Simulation summary

tetragonal HfN$_4$NbZr$_2$ [P4/mmm, no. 123], Na-for-Zr substitution, 1 in 8 by r2SCAN+SOC => density of states N(E) averaged over approximately E$_F$ ± 0.4 eV 0.317 states/eV per atom
trigonal Ag$_8$CuIn$_3$ [P3m1, no. 156] by HSE06 => density of states N(E) averaged over approximately E$_F$ ± 0.4 eV 0.243 states/eV per atom
trigonal Co$_2$Ga$_2$Ge [P-3m1, no. 164], Tl-for-Ga substitution, 1 in 12 by r2SCAN => density of states N(E) averaged over approximately E$_F$ ± 0.4 eV 0.632 states/eV per atom
Hf2NbAl [Cmcm], neutral Nb-on-Hf antisite, 32-atom cell by r2SCAN => density of states N(E) averaged over approximately E$_F$ ± 0.4 eV 0.871 states/eV per atom